First-principles data

At the r²SCAN+rVV10 level, amorphous Si70Ge30 oxide (remark: a learned potential made the glass; the cells have voids; this method failed its lab check; its conductivities tend to be low) shows an Allen-Feldman thermal conductivity at 300 K of 0.781 W/(m·K) and a thermal diffusivity κ/(ρc) at 300 K of 0.452 mm²/s.
According to r²SCAN+rVV10, amorphous Ge28Te60Se12 (remark: a learned potential made the glass; this method failed its lab check; its conductivities tend to be low) has an Allen-Feldman thermal conductivity at 300 K of 0.128 W/(m·K) and a thermal diffusivity κ/(ρc) at 300 K of 0.108 mm²/s.
At the r²SCAN+rVV10 level, amorphous Si81H19 at 2.291 g/cm³ (remark: a learned potential made the glass; this method failed its lab check; its conductivities tend to be low) shows an Allen-Feldman thermal conductivity at 300 K of 0.636 W/(m·K) and a thermal diffusivity κ/(ρc) at 300 K of 0.356 mm²/s.
At the r²SCAN+rVV10 level, amorphous Si–Te–Se (25 at.% Si, 40 at.% Te and 35 at.% Se) (remark: a learned potential made the glass; this method failed its lab check; its conductivities tend to be low) shows an Allen-Feldman thermal conductivity at 300 K of 0.117 W/(m·K) and a thermal diffusivity κ/(ρc) at 300 K of 0.105 mm²/s.